Q: What does r²SCAN give for the (103) face of BaMg8Hg16Cd7S32 in I-42m?
A: The surface energy is 0.43 J/m².

Q: What does r²SCAN give for the (301) surface of Na4UMo4O16 in I41/a (remark: perhaps lowered by a distortion)?
A: The surface energy is 0.47 J/m².

Q: What does r²SCAN give for the (11-21) face of dititanium nitride (Ti2N) in P-31m?
A: The surface energy is 2.01 J/m².

Task: estimate the r²SCAN result for the (100) face of Nb4CrSi3 in I4/mcm.
Answer: surface energy 2.61 J/m²